Simulation summary

* cubic WO₃: LDA relative energy E_rel (reference: P6/mmm structure) -4.69 meV per atom
* S3 W1 (space group P4/nmm): PBE relative energy E_rel (reference: P6/mmm structure) -47.64 meV per atom
* LaRu3Si2 (space group P6/mmm), started as P63/m: SevenNet-0 (machine-learned potential) relative energy E_rel (reference: P6/mmm structure) -0.01 meV per atom
* Ti (space group R3̄m): MEAM (force field) relative energy E_rel (reference: P6/mmm structure) -127.0 meV per atom